Computed values

Within r2SCAN+D3(BJ), selenium incorporated on the arsenic sublattice (Se$_{As}$) (site 2 of 2) in monoclinic Ba$_{2}$GeAs$_{2}$ (P2$_{1}$/c) (1 in 16) is found to have a calculated widest band gap in the vicinity of the Fermi level of 0.436 eV and a calculated electronic gap between occupied and empty levels of 0.152 eV. Within r2SCAN, a neutral Cd vacancy in MgCd2SSe2 (Immm) (30-atom cell, from the pure elements) is found to have a formation enthalpy of 2.90 eV. Within PBEsol, a (10$\bar{1}$0)-oriented surface of hexagonal CsSnBi (P6$_{3}$mc) (7.9 Å film) is found to have a surface energy of 0.41 J/m2. Within r2SCAN, the (11-20) surface of Ta7Mo (R-3m) (11.5 Å film) is found to have a surface energy of 2.62 J/m2. Ba substituting for Cs in CsCl2 (I4/mmm) (1 in 10) was studied in r2SCAN+D4, where its calculated widest band gap in the vicinity of the Fermi level equals 1.175 eV and its calculated electronic gap between occupied and empty levels equals 1.175 eV. α-zirconium(II) iodide was studied in LDA (remark: doubtful: the gap is so narrow that the bands may be inverted), where its CBM effective mass equals 0.87 m_0. rock-salt ZrN (Fm-3m) was studied in r2SCAN+rVV10, where its N(E) within ~0.4 eV of E$_{F}$ equals 0.311 states/eV per atom. Carbon incorporated on the boron sublattice (C$_{B}$) in rhombohedral Sc$_{3}$TlB (R$\bar{3}$m) (1 in 7) was studied in r2SCAN+D3(BJ), where its N(E) within ~0.4 eV of E$_{F}$ equals 0.768 states/eV per atom.